Relaxed structures from a DFT study of these cases:
- tetrakis(dimethylamido)hafnium adsorbed on a full inhibitor layer of FC6H4NH2 (bound by FC6H4NH2 + OH* → C6H5NF* + H2O; 3.3 per nm²) on amorphous HfO2 with 6.7 OH per nm²
- the reaction Hf(NMe2)4 → HfC8H24N4(H)* (in which the surface's O-H bond parts, with what it took from the surface in brackets; Hf(NMe2)4 = tetrakis(dimethylamido)hafnium) at a full inhibitor layer of FC6H4NH2 (bound by FC6H4NH2 + OH* → C6H5NF* + H2O; 3.3 per nm²) on amorphous HfO2 with 6.7 OH per nm²
- the reaction O-H* + Hf(NMe2)4 → O-Hf(NMe2)3* + HNMe2 (Hf(NMe2)4 = tetrakis(dimethylamido)hafnium) at a full inhibitor layer of FC6H4NH2 (bound by FC6H4NH2 + OH* → C6H5NF* + H2O; 3.3 per nm²) on amorphous HfO2 with 6.7 OH per nm²
- the reaction [C6H4FN]H* + Hf(NMe2)4 → [C6H4FN]Hf(NMe2)3* + HNMe2 (Hf(NMe2)4 = tetrakis(dimethylamido)hafnium) at a full inhibitor layer of FC6H4NH2 (bound by FC6H4NH2 + OH* → C6H5NF* + H2O; 3.3 per nm²) on amorphous HfO2 with 6.7 OH per nm²
- tetrakis(dimethylamido)hafnium adsorbed on a full inhibitor layer of FC6H4NH2 (bound by FC6H4NH2 + OH* → C6H5NF* + H2O; 3.3 per nm²), less one molecule per cell, on amorphous HfO2 with 6.7 OH per nm²
- the reaction Hf(NMe2)4 → HfC8H24N4(H)* (in which the surface's O-H bond parts, with what it took from the surface in brackets; Hf(NMe2)4 = tetrakis(dimethylamido)hafnium) at a full inhibitor layer of FC6H4NH2 (bound by FC6H4NH2 + OH* → C6H5NF* + H2O; 3.3 per nm²), less one molecule per cell, on amorphous HfO2 with 6.7 OH per nm²
- the reaction O-H* + Hf(NMe2)4 → O-Hf(NMe2)3* + HNMe2 (Hf(NMe2)4 = tetrakis(dimethylamido)hafnium) at a full inhibitor layer of FC6H4NH2 (bound by FC6H4NH2 + OH* → C6H5NF* + H2O; 3.3 per nm²), less one molecule per cell, on amorphous HfO2 with 6.7 OH per nm²
- the reaction [C6H4FN]H* + Hf(NMe2)4 → [C6H4FN]Hf(NMe2)3* + HNMe2 (Hf(NMe2)4 = tetrakis(dimethylamido)hafnium) at a full inhibitor layer of FC6H4NH2 (bound by FC6H4NH2 + OH* → C6H5NF* + H2O; 3.3 per nm²), less one molecule per cell, on amorphous HfO2 with 6.7 OH per nm²

They can include metastable forms and reference structures, such as a clean host or a free molecule. Learned potentials proposed many of the starting structures, and made any amorphous part.

A slab (C26F3H50Hf29N7O60), relaxed in r2SCAN+rVV10 with the first 49 atoms held:
175
Lattice="11.0452 0 0 -0.3012 10.8186 0 0 0 32.5" pbc="T T F"
H 3.936 6.808 6
O 4.147 7.473 6.655
H 0.503 1.544 7.021
H 2.618 3.776 7.005
O 1.034 0.885 7.479
O 1.971 3.436 7.627
H 6.892 8.544 7.691
O 1.544 9.102 7.869
O 9.528 8.735 8.066
Hf 3.057 7.979 8.209
H 4.377 10.627 8.22
O 2.018 6.307 8.3
O 4.565 9.685 8.312
O 6.901 8.257 8.61
Hf -0.088 9.996 8.559
O 10.165 4.413 8.75
Hf 2.333 1.742 8.914
O 4.261 1.958 8.916
Hf 1.026 4.792 8.981
H 6.879 6.044 8.958
O 9.872 0.572 9.287
O 6.962 5.309 9.578
O 7.571 2.533 9.751
Hf 8.725 8.243 9.782
O 1.72 0.124 9.932
Hf 5.617 9.168 10.042
O 1.548 3.061 10.13
Hf 8.717 4.309 10.109
O 3.958 7.954 10.117
Hf 5.618 2.347 10.356
O 9.403 6.454 10.389
O 10.53 9.066 10.431
O 5.564 0.263 10.567
Hf 8.797 1.012 10.78
O 7.66 9.826 10.836
O 0.983 5.385 10.872
O 5.046 4.194 10.951
O 6.887 7.56 10.973
O 9.74 2.813 11.216
Hf 6.206 5.764 11.69
O 1.466 8.172 11.661
Hf 0.733 10.249 11.7
Hf -0.152 6.857 11.828
Hf 0.517 3.438 11.92
O 7.726 4.499 11.956
O 4.279 2.079 12.061
O 6.846 1.814 12.203
Hf 3.387 7.977 12.179
O 5.192 9.052 12.168
O 9.963 0.185 12.262
O 4.179 6.131 12.349
O 0.988 1.496 12.364
O 2.78 10.201 12.541
Hf 5.144 0.307 12.62
O 10.281 5.035 12.584
O 9.387 8.103 12.807
Hf 7.37 8.678 12.764
Hf 4.047 3.98 12.852
O 2.059 3.995 13.166
O 6.764 6.853 13.474
O 6.703 10.464 13.483
Hf 7.434 3.162 13.589
O 5.81 4.317 13.626
O 0.425 9.911 13.729
O 0.388 6.885 13.89
Hf 10.775 1.075 13.995
O 3.026 8.137 14.22
O 8.844 1.747 14.287
O -0.061 3.161 14.282
O 4.473 0.093 14.52
Hf 10.261 5.157 14.556
Hf 10.133 8.581 14.75
Hf 2.246 10.099 14.726
O 8.302 4.69 14.838
O 3.887 2.821 14.873
O 7.869 8.714 14.9
Hf 7.868 0.153 15.134
O 1.57 1.222 15.093
O 6.548 1.898 15.107
O 3.26 5.238 15.076
Hf 1.904 3.346 15.173
Hf 7.439 6.517 15.35
Hf 1.952 6.836 15.332
O 9.58 10.514 15.375
O 9.484 6.81 15.607
O 0.776 5.107 15.792
O 0.977 8.62 15.844
Hf 4.837 1.465 15.982
O 5.982 5.662 16.384
H 5.449 9.826 16.534
O 3.129 10.632 16.629
Hf 4.254 4.825 16.821
N 6.077 10.595 16.769
H 9.912 1.997 16.936
O 3.153 6.748 17.04
O 2.412 3.615 17.177
H 0.14 4.043 17.235
H 6.881 8.467 17.216
H 0.576 1.686 17.254
H 9.338 9.481 17.293
H 2.561 10.617 17.401
O 4.932 2.863 17.523
H 8.868 3.979 17.608
N 7.365 7.639 17.562
C 10.71 2.103 17.683
H 0.533 6.201 17.777
H 2.989 7.221 17.858
H 6.662 7.042 17.991
H 7.919 1.48 18.09
N 10.888 3.514 18.062
C 6.227 10.662 18.17
C 9.263 9.038 18.279
H 4.381 2.712 18.403
C 9.572 4.05 18.449
H 2.211 1.172 18.492
H 10.433 1.533 18.572
H 1.124 7.644 18.617
C 8.306 8.069 18.56
H 4.828 9.087 18.602
C 7.412 0.767 18.734
H 9.649 5.089 18.763
C 0.643 6.659 18.762
H 3.746 0.427 19.006
N 4.123 5.207 18.998
C 5.536 9.794 19.026
H 6.43 3.794 19.053
H 10.683 6.881 19.135
H -0.171 10.237 19.072
Hf 1.908 3.856 19.222
H 3.474 5.956 19.218
C 2.92 1.079 19.327
H 9.18 3.462 19.274
C 10.113 9.494 19.279
N 3.406 2.392 19.707
N 1.367 5.804 19.673
C 6.281 4.446 19.906
C 8.21 7.558 19.851
C 5.13 5.245 19.972
H 2.401 0.551 20.14
C 7.664 0.774 20.098
H 7.446 6.826 20.077
C 5.775 9.797 20.393
H 8.378 1.458 20.543
H 5.319 2.004 20.542
C 9.994 8.971 20.551
H 10.46 4.735 20.829
C 4.304 2.276 20.853
H 8.058 3.787 20.939
H 2.045 7.398 20.902
C 9.058 8 20.858
C 6.701 10.684 20.905
N 0.913 3.239 20.971
C 7.188 4.426 20.958
C 1.495 6.442 20.965
C 4.99 6.086 21.093
H 5.269 9.105 21.055
H 4.121 6.731 21.158
H 4.362 3.214 21.405
H 0.514 6.688 21.395
H 9.908 3.179 21.495
C 10.751 3.891 21.45
F -0.216 9.407 21.515
H 3.972 1.499 21.552
H 2.081 1.631 21.692
H 2.013 5.791 21.672
H 0.336 1.358 21.785
C 1.132 2.117 21.867
H 8.983 7.61 21.866
C 6.99 5.236 22.058
C 5.904 6.087 22.136
F 6.966 10.668 22.225
H 10.877 4.256 22.481
H 1.128 2.454 22.914
H 5.779 6.733 22.996
F 7.896 5.218 23.061

A slab (C24F3H43Hf29N6O60), relaxed in r2SCAN+rVV10 with the first 49 atoms held:
165
Lattice="11.0452 0 0 -0.3012 10.8186 0 0 0 32.5" pbc="T T F"
H 3.936 6.808 6
O 4.147 7.473 6.655
H 0.503 1.544 7.021
H 2.618 3.776 7.005
O 1.034 0.885 7.479
O 1.971 3.436 7.627
H 6.892 8.544 7.691
O 1.544 9.102 7.869
O 9.528 8.735 8.066
Hf 3.057 7.979 8.209
H 4.377 10.627 8.22
O 2.018 6.307 8.3
O 4.565 9.685 8.312
O 6.901 8.257 8.61
Hf -0.088 9.996 8.559
O 10.165 4.413 8.75
Hf 2.333 1.742 8.914
O 4.261 1.958 8.916
Hf 1.026 4.792 8.981
H 6.879 6.044 8.958
O 9.872 0.572 9.287
O 6.962 5.309 9.578
O 7.571 2.533 9.751
Hf 8.725 8.243 9.782
O 1.72 0.124 9.932
Hf 5.617 9.168 10.042
O 1.548 3.061 10.13
Hf 8.717 4.309 10.109
O 3.958 7.954 10.117
Hf 5.618 2.347 10.356
O 9.403 6.454 10.389
O 10.53 9.066 10.431
O 5.564 0.263 10.567
Hf 8.797 1.012 10.78
O 7.66 9.826 10.836
O 0.983 5.385 10.872
O 5.046 4.194 10.951
O 6.887 7.56 10.973
O 9.74 2.813 11.216
Hf 6.206 5.764 11.69
O 1.466 8.172 11.661
Hf 0.733 10.249 11.7
Hf -0.152 6.857 11.828
Hf 0.517 3.438 11.92
O 7.726 4.499 11.956
O 4.279 2.079 12.061
O 6.846 1.814 12.203
Hf 3.387 7.977 12.179
O 5.192 9.052 12.168
O 9.946 0.178 12.266
O 0.979 1.484 12.349
O 4.183 6.134 12.336
O 2.778 10.195 12.548
Hf 5.145 0.308 12.622
O 10.282 5.043 12.591
Hf 4.053 3.994 12.848
O 9.395 8.102 12.806
Hf 7.377 8.682 12.754
O 2.068 3.961 13.154
O 6.776 6.857 13.456
O 6.703 10.457 13.485
Hf 7.436 3.165 13.588
O 5.813 4.322 13.634
O 0.428 9.908 13.725
O 0.396 6.876 13.902
Hf 10.757 1.071 13.983
O -0.072 3.154 14.217
O 3.028 8.134 14.247
O 8.838 1.758 14.308
O 4.465 0.046 14.533
Hf 10.268 5.149 14.569
Hf 10.143 8.58 14.744
Hf 2.226 10.077 14.747
O 8.298 4.704 14.842
O 3.892 2.842 14.864
O 7.875 8.705 14.897
O 6.513 1.855 15.038
O 3.292 5.288 14.978
Hf 7.861 0.161 15.135
O 1.542 1.227 15.079
Hf 1.872 3.308 15.129
Hf 7.466 6.559 15.331
O 9.574 10.512 15.35
Hf 1.941 6.813 15.36
O 9.512 6.813 15.61
O 0.809 5.048 15.771
O 0.981 8.633 15.843
Hf 4.803 1.446 15.942
O 5.932 5.818 16.322
H 5.479 9.803 16.406
Hf 4.278 4.868 16.701
O 3.069 10.765 16.676
N 6.056 10.573 16.753
H 10.835 2.952 17.025
O 2.536 3.497 17.108
H 9.397 9.383 17.11
O 2.904 6.518 17.187
H 6.843 8.407 17.269
H 2.766 0.043 17.417
O 5.152 2.949 17.372
N 7.41 7.618 17.578
H 10.181 1.462 17.72
C 10.432 2.513 17.942
H -0.125 5.217 17.985
H 2.363 6.322 18.01
H 6.769 6.983 18.049
H 9.482 3.04 18.14
C 9.366 9.001 18.119
C 6.051 10.528 18.163
H 5.17 2.855 18.331
H 4.687 8.862 18.299
H 7.664 1.404 18.388
H 6.814 4.114 18.366
H 0.005 6.912 18.428
C 8.377 8.113 18.518
H 0.052 10.14 18.706
C 0.079 5.889 18.821
C 7.099 0.632 18.905
N 4.349 5.144 18.929
C 5.31 9.558 18.856
N 0.332 2.617 19.029
Hf 2.092 3.685 19.029
C 10.311 9.466 19.023
H 2.4 0.862 19.205
H 3.821 5.959 19.22
C 6.685 4.47 19.38
N 1.405 5.63 19.382
H 10.337 5.762 19.573
H 4.117 0.742 19.667
C 5.473 5.07 19.771
H 8.689 3.912 19.939
C 8.305 7.729 19.852
H 10.437 1.004 20.031
C 3.125 1.073 20
C 10.855 1.997 20.239
H 7.506 7.076 20.178
H 1.752 7.564 20.198
C 5.363 9.475 20.24
C 7.139 0.57 20.292
N 3.091 2.485 20.334
C 7.757 4.357 20.26
C 10.232 9.043 20.337
C 1.655 6.512 20.508
H 10.053 2.588 20.704
C 9.237 8.189 20.773
H 4.806 8.719 20.78
H 2.84 0.446 20.858
H 7.719 1.281 20.868
C 6.131 10.39 20.936
H 0.601 1.884 20.983
H 2.571 6.227 21.031
C 5.441 5.628 21.065
H 0.839 6.471 21.243
F 0.105 9.488 21.221
H 4.9 2.556 21.448
H 4.545 6.141 21.394
C 3.823 2.763 21.549
C 7.649 4.866 21.537
H 3.72 3.812 21.832
H 9.191 7.892 21.813
C 6.504 5.525 21.949
F 6.187 10.309 22.282
H 3.448 2.152 22.383
F 8.702 4.77 22.38
H 6.452 5.955 22.941

A slab (C26F3H50Hf29N7O60), relaxed in r2SCAN+rVV10 with the first 49 atoms held:
175
Lattice="11.0452 0 0 -0.3012 10.8186 0 0 0 32.5" pbc="T T F"
H 3.936 6.808 6
O 4.147 7.473 6.655
H 0.503 1.544 7.021
H 2.618 3.776 7.005
O 1.034 0.885 7.479
O 1.971 3.436 7.627
H 6.892 8.544 7.691
O 1.544 9.102 7.869
O 9.528 8.735 8.066
Hf 3.057 7.979 8.209
H 4.377 10.627 8.22
O 2.018 6.307 8.3
O 4.565 9.685 8.312
O 6.901 8.257 8.61
Hf -0.088 9.996 8.559
O 10.165 4.413 8.75
Hf 2.333 1.742 8.914
O 4.261 1.958 8.916
Hf 1.026 4.792 8.981
H 6.879 6.044 8.958
O 9.872 0.572 9.287
O 6.962 5.309 9.578
O 7.571 2.533 9.751
Hf 8.725 8.243 9.782
O 1.72 0.124 9.932
Hf 5.617 9.168 10.042
O 1.548 3.061 10.13
Hf 8.717 4.309 10.109
O 3.958 7.954 10.117
Hf 5.618 2.347 10.356
O 9.403 6.454 10.389
O 10.53 9.066 10.431
O 5.564 0.263 10.567
Hf 8.797 1.012 10.78
O 7.66 9.826 10.836
O 0.983 5.385 10.872
O 5.046 4.194 10.951
O 6.887 7.56 10.973
O 9.74 2.813 11.216
Hf 6.206 5.764 11.69
O 1.466 8.172 11.661
Hf 0.733 10.249 11.7
Hf -0.152 6.857 11.828
Hf 0.517 3.438 11.92
O 7.726 4.499 11.956
O 4.279 2.079 12.061
O 6.846 1.814 12.203
Hf 3.387 7.977 12.179
O 5.192 9.052 12.168
O 9.972 0.19 12.258
O 4.174 6.151 12.34
O 1.001 1.499 12.375
O 10.275 5.044 12.61
O 2.783 10.208 12.59
Hf 5.145 0.325 12.659
Hf 4.031 3.977 12.799
O 9.398 8.12 12.826
Hf 7.371 8.681 12.759
O 2.036 4.094 13.158
O 6.773 6.853 13.45
O 6.716 10.465 13.463
Hf 7.397 3.169 13.592
O 5.79 4.366 13.599
O 0.429 9.907 13.739
O 0.422 6.844 13.913
Hf 10.751 1.066 14.003
O -0.055 3.141 14.239
O 8.818 1.763 14.328
O 3.023 8.116 14.25
O 3.815 2.722 14.487
O 4.499 0.074 14.598
Hf 10.281 5.12 14.592
Hf 2.261 10.096 14.743
Hf 10.124 8.605 14.766
O 8.288 4.677 14.891
O 7.817 8.697 14.934
O 6.441 1.897 14.979
Hf 7.8 0.192 15.137
O 1.523 1.207 15.116
Hf 1.935 3.313 15.103
O 3.296 5.23 15.184
Hf 7.426 6.553 15.324
Hf 1.928 6.824 15.354
O 9.529 10.508 15.363
O 9.489 6.804 15.54
Hf 4.64 1.671 15.927
O 0.826 5.007 15.852
O 0.986 8.612 15.857
O 5.908 5.909 16.432
O 3.335 0.039 16.697
O 3.104 3.106 16.862
H 6.474 3.426 16.93
Hf 4.248 4.949 16.903
N 6.475 0.111 16.955
H 8.276 2.075 16.969
O 5.546 3.253 17.119
H 2.566 0.336 17.193
O 2.997 6.729 17.204
H 5.6 10.12 17.179
N 7.732 7.431 17.646
H 7.128 8.246 17.7
C 8.059 1.649 17.95
H 2.929 7.412 17.877
C 7.103 0.623 18.089
H 8.772 9.855 18.145
H 1 1.509 18.209
H 7.266 6.684 18.157
C 9.025 7.72 18.161
H 9.582 5.649 18.261
C 9.45 9.032 18.33
C 9.908 6.672 18.414
H 2.937 2.753 18.469
C 10.755 9.303 18.726
H 0.76 3.159 18.768
C 0.164 6.929 18.811
H 0.057 10.321 18.834
H 9.45 2.968 18.935
C 0.56 8.246 18.94
C 8.728 2.169 19.049
H 0.862 6.123 19.004
H 2.89 0.228 19.149
H 4.346 1.234 19.146
C 1.147 2.18 19.064
N 3.968 5.031 19.281
H 3.249 5.756 19.283
F 1.867 8.507 19.26
C 6.848 0.149 19.387
N 2.581 2.347 19.369
H 5.814 10.178 19.517
C 3.358 1.106 19.596
H 6.29 3.811 19.611
C 5.159 5.634 19.762
H 0.581 1.822 19.921
C 6.317 4.852 19.914
H 4.356 7.619 20.01
C 5.228 6.983 20.139
C 8.45 1.663 20.305
C 7.519 0.658 20.492
C 7.47 5.375 20.482
H 8.348 4.758 20.635
H 3.486 0.913 20.661
C 6.381 7.517 20.712
C 7.479 6.702 20.886
H 6.429 8.549 21.035
Hf 2.949 3.783 21.088
H 1.484 0.514 21.176
H 10.571 5.666 21.157
F 9.098 2.176 21.38
H -0.089 3.95 21.437
N 1.574 5.241 21.42
H 1.266 7.332 21.375
H 7.329 0.284 21.491
F 8.587 7.209 21.47
H 2.952 6.836 21.558
C 0.175 4.973 21.707
H 5.166 1.959 21.78
C 1.925 6.586 21.836
C 1.393 0.99 22.15
N 1.992 2.304 22.191
H 6.498 3.023 22.239
N 4.585 3.92 22.279
H 0.321 1.024 22.398
C 5.447 2.774 22.455
H -0.048 5.106 22.776
H 1.865 0.313 22.881
H 6.006 5.334 22.94
H 1.834 6.706 22.927
H 4.325 5.877 23.005
C 4.975 5.01 23.142
H 5.403 2.383 23.484
C 1.888 2.792 23.564
H 2.265 3.815 23.667
H 0.842 2.799 23.903
H 4.923 4.719 24.203
H 2.462 2.163 24.262

A slab (C26F3H50Hf29N7O60), relaxed in r2SCAN+rVV10 with the first 49 atoms held:
175
Lattice="11.0452 0 0 -0.3012 10.8186 0 0 0 32.5" pbc="T T F"
H 3.936 6.808 6
O 4.147 7.473 6.655
H 0.503 1.544 7.021
H 2.618 3.776 7.005
O 1.034 0.885 7.479
O 1.971 3.436 7.627
H 6.892 8.544 7.691
O 1.544 9.102 7.869
O 9.528 8.735 8.066
Hf 3.057 7.979 8.209
H 4.377 10.627 8.22
O 2.018 6.307 8.3
O 4.565 9.685 8.312
O 6.901 8.257 8.61
Hf -0.088 9.996 8.559
O 10.165 4.413 8.75
Hf 2.333 1.742 8.914
O 4.261 1.958 8.916
Hf 1.026 4.792 8.981
H 6.879 6.044 8.958
O 9.872 0.572 9.287
O 6.962 5.309 9.578
O 7.571 2.533 9.751
Hf 8.725 8.243 9.782
O 1.72 0.124 9.932
Hf 5.617 9.168 10.042
O 1.548 3.061 10.13
Hf 8.717 4.309 10.109
O 3.958 7.954 10.117
Hf 5.618 2.347 10.356
O 9.403 6.454 10.389
O 10.53 9.066 10.431
O 5.564 0.263 10.567
Hf 8.797 1.012 10.78
O 7.66 9.826 10.836
O 0.983 5.385 10.872
O 5.046 4.194 10.951
O 6.887 7.56 10.973
O 9.74 2.813 11.216
Hf 6.206 5.764 11.69
O 1.466 8.172 11.661
Hf 0.733 10.249 11.7
Hf -0.152 6.857 11.828
Hf 0.517 3.438 11.92
O 7.726 4.499 11.956
O 4.279 2.079 12.061
O 6.846 1.814 12.203
Hf 3.387 7.977 12.179
O 5.192 9.052 12.168
O 9.972 0.192 12.262
O 4.173 6.151 12.344
O 1.001 1.501 12.378
O 10.274 5.042 12.608
O 2.781 10.209 12.59
Hf 5.133 0.323 12.66
Hf 4.034 3.976 12.798
O 9.396 8.122 12.824
Hf 7.369 8.681 12.759
O 2.038 4.104 13.156
O 6.771 6.852 13.44
O 6.708 10.463 13.469
Hf 7.398 3.164 13.591
O 5.793 4.366 13.599
O 0.43 9.909 13.742
O 0.423 6.847 13.911
Hf 10.753 1.064 14.007
O -0.046 3.141 14.244
O 3.016 8.124 14.25
O 8.822 1.762 14.335
O 3.814 2.724 14.479
O 4.48 0.092 14.599
Hf 10.282 5.122 14.589
Hf 10.121 8.605 14.765
Hf 2.254 10.109 14.761
O 8.288 4.671 14.898
O 7.809 8.684 14.941
O 6.447 1.896 14.984
Hf 7.792 0.191 15.14
O 1.532 1.205 15.122
Hf 1.944 3.325 15.097
O 3.276 5.22 15.221
Hf 7.418 6.541 15.313
Hf 1.931 6.835 15.356
O 9.522 10.504 15.369
O 9.488 6.803 15.528
Hf 4.636 1.685 15.937
O 0.815 5.014 15.86
O 0.969 8.618 15.869
O 5.878 5.94 16.418
O 3.383 0.017 16.734
H 6.481 3.461 16.789
N 6.412 0.066 16.917
O 3.124 3.082 16.858
Hf 4.24 4.97 16.956
H 5.477 10.097 17.034
O 5.578 3.28 17.071
H 8.308 1.894 17.204
O 3.01 6.777 17.182
H 2.665 0.213 17.343
N 7.794 7.188 17.664
H 0.394 2.929 17.888
H 2.943 7.356 17.942
H 7.052 7.855 17.851
H 9.967 5.695 18.045
C 6.938 0.482 18.127
C 7.979 1.435 18.136
H 7.479 6.314 18.079
C 9.029 7.625 18.205
H 2.664 2.789 18.308
C 10.089 6.731 18.343
H 1.11 4.454 18.39
H 8.386 9.654 18.454
H 1.223 0.922 18.556
C 9.207 8.956 18.551
C 0.848 3.454 18.739
C 0.271 7.175 18.805
H 1.123 6.509 18.867
C 10.428 9.408 19.032
C 0.419 8.508 19.132
N 2.058 2.746 19.188
N 3.997 5.025 19.243
C 8.609 1.807 19.312
H 9.415 2.527 19.306
H 10.552 10.442 19.312
C 1.738 1.34 19.43
H 5.397 10.081 19.393
C 6.216 10.795 19.371
H 6.267 3.641 19.542
F 1.645 8.942 19.548
H 2.645 0.763 19.611
H 0.13 3.519 19.554
C 5.234 5.524 19.662
C 6.358 4.68 19.841
H 4.63 7.594 19.785
C 5.433 6.892 19.986
H 1.071 1.239 20.293
C 7.537 5.132 20.421
C 8.197 1.242 20.504
C 7.152 0.34 20.553
H 8.368 4.456 20.585
C 6.599 7.347 20.591
H 0.15 5.581 20.744
Hf 3.094 3.998 20.787
C 7.629 6.452 20.823
H 2.764 7.12 20.826
H 6.736 8.39 20.85
F 8.758 6.89 21.424
H 10.236 4.275 21.46
H 6.548 10.746 21.508
C 0.079 4.912 21.6
H 4.501 0.644 21.688
F 8.826 1.601 21.656
H 2.834 1.204 21.811
N 1.272 4.118 21.785
N 4.284 2.744 21.86
C 2.8 6.972 21.903
H 6.373 2.394 21.998
H 4.622 6.1 21.99
C 3.85 1.391 22.162
N 3.669 5.822 22.225
H 5.873 4.044 22.332
H 1.795 6.758 22.259
H 3.159 7.891 22.379
C 5.582 3 22.451
H -0.141 5.533 22.485
H 0.259 2.506 22.732
C 1.057 3.24 22.927
H 3.86 1.202 23.247
H 1.963 2.699 23.201
H 5.567 2.77 23.528
C 3.604 5.537 23.667
H 0.741 3.813 23.815
H 4.278 4.721 23.918
H 2.586 5.24 23.913
H 3.868 6.421 24.258

A slab (C24F3H43Hf29N6O60), relaxed in r2SCAN+rVV10 with the first 49 atoms held:
165
Lattice="11.0452 0 0 -0.3012 10.8186 0 0 0 32.5" pbc="T T F"
H 3.936 6.808 6
O 4.147 7.473 6.655
H 0.503 1.544 7.021
H 2.618 3.776 7.005
O 1.034 0.885 7.479
O 1.971 3.436 7.627
H 6.892 8.544 7.691
O 1.544 9.102 7.869
O 9.528 8.735 8.066
Hf 3.057 7.979 8.209
H 4.377 10.627 8.22
O 2.018 6.307 8.3
O 4.565 9.685 8.312
O 6.901 8.257 8.61
Hf -0.088 9.996 8.559
O 10.165 4.413 8.75
Hf 2.333 1.742 8.914
O 4.261 1.958 8.916
Hf 1.026 4.792 8.981
H 6.879 6.044 8.958
O 9.872 0.572 9.287
O 6.962 5.309 9.578
O 7.571 2.533 9.751
Hf 8.725 8.243 9.782
O 1.72 0.124 9.932
Hf 5.617 9.168 10.042
O 1.548 3.061 10.13
Hf 8.717 4.309 10.109
O 3.958 7.954 10.117
Hf 5.618 2.347 10.356
O 9.403 6.454 10.389
O 10.53 9.066 10.431
O 5.564 0.263 10.567
Hf 8.797 1.012 10.78
O 7.66 9.826 10.836
O 0.983 5.385 10.872
O 5.046 4.194 10.951
O 6.887 7.56 10.973
O 9.74 2.813 11.216
Hf 6.206 5.764 11.69
O 1.466 8.172 11.661
Hf 0.733 10.249 11.7
Hf -0.152 6.857 11.828
Hf 0.517 3.438 11.92
O 7.726 4.499 11.956
O 4.279 2.079 12.061
O 6.846 1.814 12.203
Hf 3.387 7.977 12.179
O 5.192 9.052 12.168
O 9.97 0.19 12.258
O 4.178 6.145 12.349
O 1.001 1.499 12.37
O 10.271 5.044 12.607
O 2.783 10.203 12.587
Hf 5.155 0.323 12.655
Hf 4.041 3.967 12.815
O 9.404 8.121 12.826
Hf 7.38 8.681 12.752
O 2.043 4.087 13.159
O 6.786 6.854 13.448
O 6.728 10.464 13.455
Hf 7.413 3.172 13.584
O 5.795 4.354 13.613
O 0.433 9.914 13.736
O 0.423 6.839 13.914
Hf 10.751 1.067 14.001
O -0.052 3.149 14.215
O 3.015 8.108 14.248
O 8.826 1.773 14.334
O 3.799 2.723 14.544
O 4.499 0.056 14.585
Hf 10.272 5.132 14.592
Hf 2.256 10.089 14.748
Hf 10.144 8.613 14.769
O 6.447 1.867 14.942
O 8.281 4.693 14.898
O 7.823 8.708 14.929
Hf 7.807 0.187 15.134
O 1.512 1.217 15.116
Hf 1.901 3.321 15.085
O 3.259 5.187 15.228
Hf 7.452 6.603 15.328
Hf 1.935 6.817 15.37
O 9.535 10.511 15.36
O 9.505 6.817 15.547
O 0.979 8.62 15.847
Hf 4.676 1.621 15.92
O 0.801 4.993 15.861
O 5.925 6.026 16.441
O 3.345 0.034 16.692
H 6.464 3.471 16.664
N 6.409 0.071 16.898
O 3.064 3.052 16.948
Hf 4.325 5.044 16.935
O 5.565 3.299 16.963
H 8.07 2.128 17.086
H 5.551 10.053 17.063
O 3.042 6.812 17.153
H 2.607 0.285 17.257
N 7.768 7.514 17.659
H 7.191 8.349 17.694
H 2.796 2.769 17.874
C 7.921 1.59 18.021
H 2.935 7.335 17.952
C 7.04 0.494 18.074
H 0.678 1.779 18.159
H 7.283 6.798 18.2
C 9.068 7.775 18.172
H 8.867 9.915 18.151
H 9.587 5.692 18.253
C 9.524 9.076 18.342
C 9.93 6.707 18.422
C 0.187 6.935 18.828
C -0.217 9.32 18.754
H 0.515 3.384 18.881
H 0.146 10.33 18.875
H 0.874 6.118 19.015
C 0.608 8.243 18.977
H 2.533 0.268 19.1
C 0.852 2.36 19.083
H 9.247 2.89 19.112
N 4.176 5.047 19.088
C 8.594 2.028 19.152
F 1.909 8.471 19.325
C 6.574 10.666 19.309
H 6.711 4.235 19.356
H 5.907 9.811 19.374
N 2.252 2.35 19.478
C 5.214 5.733 19.736
C 6.516 5.189 19.834
C 2.665 1.015 19.892
H 0.205 1.935 19.862
H 3.721 0.999 20.167
C 8.415 1.351 20.343
H 4.014 7.429 20.291
C 7.573 0.259 20.437
H 5.501 2.461 20.412
C 4.997 6.977 20.363
Hf 3.08 4.014 20.452
C 7.518 5.818 20.561
H 8.505 5.381 20.66
H 2.084 0.659 20.757
C 5.999 7.618 21.085
C 7.246 7.03 21.172
F 9.082 1.772 21.443
H 2.091 7.099 21.386
H 7.172 10.559 21.382
C 5.454 2.566 21.504
N 1.658 5.051 21.453
H 0.375 6.728 21.607
H 5.81 8.557 21.591
H 10.736 4.279 21.727
H 0.981 3.08 21.841
H 6.386 3.059 21.817
H 5.455 1.549 21.925
N 4.283 3.31 21.912
C 1.396 6.411 21.864
F 8.222 7.649 21.873
C 0.723 4.122 22.073
H 1.504 6.518 22.953
H 0.725 4.218 23.167
C 4.24 3.516 23.343
H 3.355 4.092 23.618
H 5.126 4.064 23.695
H 4.21 2.561 23.887
